Calculated properties

[r²SCAN] Ba2BiO6Ta (space group R-3), -2.4% uniaxial strain along [11-20], other dimensions held (remark: doubtful: the cells may differ in a second way, such as a distortion that only some of them made, so their differences needn't come from the stated change): electron effective mass = 0.48 mₑ
[r2SCAN+D3(BJ)] C8O4Se2 (space group Pca2_1): electron effective mass = 2.72 mₑ
[r²SCAN] AsCsF4 (space group C2): electron effective mass = 1.39 mₑ
[r²SCAN] LaN2OTa (space group Fmmm), -0.75% biaxial strain in the (001) plane: electron effective mass = 0.39 mₑ
[LDA] C30H12O4 (space group P-1) (remark: doubtful): electron effective mass = 3.01 mₑ
[PBEsol] Cu2GaInO4 (space group R-3m): electron effective mass = 0.51 mₑ
[mBJ] Cd2Pb2S2SeTe (space group Amm2): electron effective mass = 0.54 mₑ
[LDA] Al3NO7 (space group R3m) (remark: doubtful): electron effective mass = 6.68 mₑ
[PBEsol] LaO6Sc3 (space group R-3): electron effective mass = 1.56 mₑ
[rVV10] C16H6S6 (space group C2/c), at 3 GPa: electron effective mass = 2.13 mₑ
[PBEsol] dolomite-type C2CdMgO6, -1.5% uniaxial strain along [11-20] (remark: doubtful): electron effective mass = 0.95 mₑ
[r2SCAN+rVV10] CdBi2S4 (space group R-3m), +1.5% uniaxial strain along [1-100]: electron effective mass = 0.24 mₑ